Calculated properties

[r²SCAN] VTe4O12 in P1: elastic stiffness constant C45 = -2.3 GPa, elastic stiffness constant C46 = 2.7 GPa, elastic stiffness constant C56 = -13.0 GPa
[r²SCAN] Mg2Ag2AsO6 in C2/m, monoclinic: elastic stiffness constant C46 = -5.2 GPa
[r²SCAN] zinc-blende GeSi in F-43m: elastic stiffness constant C11 = 149 GPa, elastic stiffness constant C12 = 52.1 GPa, elastic stiffness constant C44 = 76.9 GPa
[r2SCAN+rVV10] SrInBF6 in P1, triclinic: elastic stiffness constant C24 = -0.5 GPa, elastic stiffness constant C25 = -0.8 GPa, elastic stiffness constant C26 = 0.1 GPa, elastic stiffness constant C34 = -1.3 GPa, elastic stiffness constant C35 = -0.1 GPa, elastic stiffness constant C36 = -3.3 GPa
[r²SCAN] potassium yttrium tungsten oxide KYW2O8 in C2/c, monoclinic: elastic stiffness constant C11 = 135 GPa, elastic stiffness constant C12 = 62.1 GPa, elastic stiffness constant C13 = 77.0 GPa, elastic stiffness constant C22 = 177 GPa, elastic stiffness constant C23 = 90.6 GPa, elastic stiffness constant C33 = 172 GPa
[r²SCAN] lanthanum ruthenium phosphide LaRu4P12 in Im-3, cubic: elastic stiffness constant C11 = 317 GPa, elastic stiffness constant C12 = 102 GPa, elastic stiffness constant C44 = 113 GPa
[r²SCAN] Y(HSO4)3·H2O in P-1, triclinic: elastic stiffness constant C24 = -9.7 GPa, elastic stiffness constant C25 = 3.0 GPa, elastic stiffness constant C26 = -8.9 GPa, elastic stiffness constant C34 = -9.4 GPa, elastic stiffness constant C35 = 3.4 GPa, elastic stiffness constant C36 = -6.0 GPa
[r2SCAN+rVV10] mercury sulfide HgS in I-43m, cubic: elastic stiffness constant C11 = 50.2 GPa, elastic stiffness constant C12 = 45.1 GPa, elastic stiffness constant C44 = 14.7 GPa